Calculated properties

monoclinic Ba3B10O17Br2 (space group C2/c, No. 15) by r²SCAN shifted to the HSE06 gap => principal index of refraction at λ = 589 nm with vibration direction 17° from c 1.68, refractive index at 589 nm for light polarized at 30° to a 1.71, n (E ∥ b, λ = 589 nm) 1.71
monoclinic Tl2CeAg2S4 (space group C2/m, No. 12) by r²SCAN+rVV10 shifted to the HSE06 gap => n (E ∥ b, λ = 589 nm) 3.22, principal index of refraction at λ = 589 nm with vibration direction 7° from c 3.23, index of refraction at 589 nm approximately perpendicular to the bc-plane 3.57
tetragonal Cs2AuI4 (space group P4/mmm, No. 123) by r²SCAN+rVV10 shifted to the HSE06 gap => index of refraction at 589 nm for light polarized perpendicular to the c-axis 2.10, refractive index for 589 nm light polarised parallel to the c-axis 1.78
triclinic Mo4O11 (space group P1, No. 1) by r²SCAN+U shifted to the HSE06 gap => principal index of refraction at λ = 589 nm with vibration direction 13° from c 1.68, principal refractive index at 589 nm (19° from b) 1.60, refractive index at 589 nm for light polarized at 11° to a 2.02
monoclinic Cs3HSe2O8 (space group C2/c, No. 15) by r²SCAN shifted to the HSE06 gap => refractive index at 589 nm normal to the bc plane 1.61, refractive index for 589 nm light polarised parallel to the c-axis 1.64, n (E ∥ b, λ = 589 nm) 1.65
trigonal CaInNpCl6 (space group P-31c, No. 163) by r²SCAN+rVV10 shifted to the HSE06 gap => index of refraction at 589 nm for light polarized perpendicular to the c-axis 1.79, refractive index for 589 nm light polarised parallel to the c-axis 1.75
Rb2Na2IrO4 (space group P21/c) by r²SCAN shifted to the HSE06 gap => principal index of refraction at λ = 589 nm with vibration direction 3° from c 1.96, n (E ∥ b, λ = 589 nm) 1.99, index of refraction at 589 nm approximately perpendicular to the bc-plane 2.12
K3MnIn3Br8 (space group R-3m) by r²SCAN+U+rVV10 shifted to the HSE06 gap => index of refraction at 589 nm for light polarized perpendicular to the c-axis 1.98, refractive index for 589 nm light polarised parallel to the c-axis 1.93
trigonal SrYb(OH)2Cl2 (space group P3m1, No. 156) by r²SCAN shifted to the HSE06 gap => index of refraction at 589 nm for light polarized perpendicular to the c-axis 1.81, refractive index for 589 nm light polarised parallel to the c-axis 1.80
trigonal KRuTeO6 (space group P312, No. 149) by r²SCAN shifted to the HSE06 gap => index of refraction at 589 nm for light polarized perpendicular to the c-axis 2.31, refractive index for 589 nm light polarised parallel to the c-axis 1.93
monoclinic VMoO5 (vanadyl molybdate) (space group Cm, No. 8) by r²SCAN+U+rVV10 shifted to the HSE06 gap => index of refraction at 589 nm approximately perpendicular to the bc-plane 2.87, n (E ∥ b, λ = 589 nm) 2.49, principal index of refraction at λ = 589 nm with vibration direction 5° from c 2.53
monoclinic Ba3BiRuIrO9 (space group Cc, No. 9) by r²SCAN shifted to the HSE06 gap => refractive index at 589 nm for light polarized at 40° to a 1.91, principal refractive index at 589 nm (9° from b) 2.07, principal index of refraction at λ = 589 nm with vibration direction 37° from c 2.18